DFT results

Compound	Space group	System	Theory	Remark	Result
Ag₂Pd₉Nb	#123	Pt-on-Pd substitution (Pt_Pd) (site 1 of 4), substitution level 1/18	r²SCAN+SOC	doubtful: it includes the strain energy of another functional's geometry	substitution energy -0.35 eV
BiNiZr	#216	(110) face, 4.4-Å-thick slab	r²SCAN+rVV10	-	workfunction 4.11 eV